First-principles data

| Crystal | Case | Functional | Remark | Core-level Hf 4f7/2 binding energy (from the vacuum level of the adsorbate-free surface, calibrated to one measured line) [eV] |
|---|---|---|---|---|
| a-HfO₂ with OH coverage of 6.7 nm⁻² | surface Hf atom (bonded to 6 O and H; 3.3 Å below the adsorbate-free surface's top heavy atom) beside intact adsorbed SiH3(NiPr2), 0.84 nm⁻² coverage | r2SCAN ΔSCF on r2SCAN+rVV10 geometries | its lab check passed, but had no case like this; one small patch, and a learned potential made the glass; its calibration, in a metal, may not carry over; less sure for a transition metal in a compound | 20.73 |